Task: estimate the r2SCAN+D3(BJ) result for Bi_{Ga} (q = 0) in rhombohedral SnGaBiTe in R3m (periodic cell with 28 atoms).
Answer: mean outward shift of the defect site's first shell of neighbours 0.329 Å and largest shift of a host atom 0.536 Å